DD-PBE0 on HSE06 geometries run on m-hafnium(IV) oxide, technetium substituting for hafnium, charge +2, spin 1/2, about C1 symmetry, nucleus: Hf with 7 O at 2.02 to 2.27 Å, 3.32 Å from the atom with the most spin (remark: hardly checked against measurements for such a metal; the isotropic part lacks core polarization) finished: A_iso(¹⁷⁷Hf) = 8.28 MHz, dipolar ¹⁷⁷Hf hyperfine coupling constant T (A∥ = a_iso + 2T) = 0.74 MHz